Formula & Case & Functional & Remark & E$_{TS}$ − E(gas-phase reactant) [eV] \\
\hline
the reaction Rh(C2H4)2(Cp)* → Rh(C2H4)(Cp)* + C2H4* on Rh(111) precovered with 7.6 CO per nm² & 1.57 nm² cell & RPBE//rev-vdW-DF2 & any barrier to entering the layer is left out & 3.11 \\